| Compound | Symmetry | Case | Theory | Result |
|---|---|---|---|---|
| Mn1 P2 V1 | #164 | in the unit cell of MnVAs$_2$ | DFT-PBEsol | mean distance to the nearest neighbour 2.451 Å; mean distance from the P site to its 6 nearest neighbours 2.463 Å |
| Tl4O3 | - | sheet, -1% biaxial strain in its plane | DFT-PBEsol | mean distance to the nearest neighbour 2.357 Å; height between the outermost atoms 7.522 Å; shortest distance from O to its first shell of neighbours 2.247 Å; longest distance from O to its first shell of neighbours 2.789 Å |
| ordered Ta$_{0.25}$Nb$_{0.75}$N | #187 | +1.5% (10$\bar{1}$0) biaxial strain, out-of-plane dimension fixed | DFT-PBEsol | mean distance to the nearest neighbour 2.206 Å; shortest distance from N to its first shell of neighbours 2.206 Å; longest distance from N to its first shell of neighbours 2.230 Å |
| Fe2O3 | R-3c | -3% uniaxial strain along [0001], other dimensions held | DFT-PBE | mean distance to the nearest neighbour 1.878 Å; shortest distance from Fe to its first shell of neighbours 1.878 Å; longest distance from Fe to its first shell of neighbours 1.950 Å |
| C2 Cd1 Mg1 Sc6 | #225 | +3% (001) biaxial strain, out-of-plane dimension fixed | DFT-PBEsol | mean distance to the nearest neighbour 2.495 Å; shortest distance from C to its first shell of neighbours 2.270 Å; longest distance from C to its first shell of neighbours 2.338 Å |
| GaTe | - | sheet, +6% biaxial strain in its plane | DFT-PBEsol | mean distance to the nearest neighbour 2.589 Å; height between the outermost atoms 4.749 Å; shortest distance from Te to its first shell of neighbours 2.735 Å; longest distance from Te to its first shell of neighbours 2.735 Å |
| Ba1 Cu3 Ga4 | #123 | +1.5% (001) biaxial strain, out-of-plane dimension fixed | DFT-PBE | mean distance to the nearest neighbour 2.696 Å; shortest distance from Ga to its first shell of neighbours 2.596 Å; longest distance from Ga to its first shell of neighbours 3.110 Å |
| K2Au4CdS4 | Ibam | +1.5% biaxial strain in the (010) plane, other dimensions held | DFT-PBE | mean distance to the nearest neighbour 2.549 Å; shortest distance from S to its first shell of neighbours 2.332 Å; longest distance from S to its first shell of neighbours 2.333 Å |
| Ag3 B1 Y1 | #221 | in the unit cell of YRh$_3$B | DFT-PBEsol | mean distance to the nearest neighbour 2.247 Å; mean distance from the Ag site to its 2 nearest neighbours 2.075 Å |
| delta2-MoN | - | +2% (0001) biaxial strain, out-of-plane dimension fixed | DFT-PBEsol | mean distance to the nearest neighbour 2.184 Å; shortest distance from N to its first shell of neighbours 2.184 Å; longest distance from N to its first shell of neighbours 2.184 Å |
| S3 Zr1 | #11 | +2% (001) biaxial strain, out-of-plane dimension fixed | r2SCAN+D3(BJ) | mean distance to the nearest neighbour 2.341 Å; shortest distance from S to its first shell of neighbours 2.066 Å; longest distance from S to its first shell of neighbours 2.766 Å |
| Cd1 Cu2 Ge1 O4 | #164 | in the unit cell of Cu$_2$PbGeO$_4$ | DFT-PBE | mean distance to the nearest neighbour 1.942 Å; mean distance from the Cd site to its 6 nearest neighbours 2.346 Å |